LiBaGaP₂ [C2/m] by LDA -> calculated E_g (direct) 0.601 eV
(110)-oriented Na₅Cl₄Br surface [C2/m], 15.1 Å slab by HSE06 -> calculated E_g (direct) 5.567 eV